At the r2SCAN level, a Si-on-Ge substitution (Si_Ge) (3-fold site) in Ge3 La2 Pt2 [P21/m] (1 of 12 replaced) shows a DOS within ~0.4 eV of EF of 0.403 states/eV per atom.
At the r2SCAN level, a neutral Zr vacancy (V_Zr) (next to 12 Zr) in In1 Zr7 [Fm-3m] (32-atom simulation cell) shows a DOS within ~0.4 eV of EF of 1.259 states/eV per atom.
According to r²SCAN+SOC, a Cd-on-Hf substitution (Cd_Hf) (6-fold site) in Hf3 Si2 [P4/mbm] (1 of 18 replaced) has a DOS within ~0.4 eV of EF of 0.538 states/eV per atom.
According to HSE12s, Sb substituting for Si (4-fold site) in Ca2Rh4AlSi3 [C222] (1 in 9) has a DOS within ~0.4 eV of EF of 0.326 states/eV per atom.
According to HSE06, a Cd-on-Al substitution (Cd_Al) in Al1 Mo1 W2 [P42/mmc] (1 of 8 replaced) has a DOS within ~0.4 eV of EF of 0.315 states/eV per atom.
According to PBEsol, Ni substituting for Co (site 5 of 6) in Co3Ag2 [P3m1] (5.56% Ni) has a DOS within ~0.4 eV of EF of 0.882 states/eV per atom, a spin polarisation near the Fermi level of -58.94 %, a total magnetic moment per cell of 28.52 μB and a largest local spin magnetic moment μ_spin of 1.761 μB.
According to GAM, a neutral native Sr interstitial (Sr_i) in Ru4 Sn4 Sr3 [I-42m] (33-atom simulation cell) has a DOS within ~0.4 eV of EF of 0.708 states/eV per atom.
At the r²SCAN+SOC level, a neutral Pt vacancy (site 3 of 4) in Hf2Pt9Ga [P4/mmm] (24-atom cell) shows a DOS within ~0.4 eV of EF of 0.399 states/eV per atom.
According to mBEEF, Cr1 N4 Ta1 W2 [P1] has a DOS within ~0.4 eV of EF of 0.331 states/eV per atom and a largest local spin magnetic moment μ_spin of 2.594 μB.
At the SCAN+rVV10 level, hexagonal NbB2 shows a DOS within ~0.4 eV of EF of 0.330 states/eV per atom.
According to HISS, a neutral Si vacancy (V_Si) (site 4 of 10) in ordered Ge0.5Si6.5C [Cm] (32-atom simulation cell) (remark: doubtful: a label or description may not fit the structure that was computed) has a DOS within ~0.4 eV of EF of 0.081 states/eV per atom.
According to r2SCAN, neutral Al on the Hf site (Al_Hf) in Al1 Cu2 Hf1 [P63/mmc] (32-atom simulation cell) has a DOS within ~0.4 eV of EF of 0.357 states/eV per atom.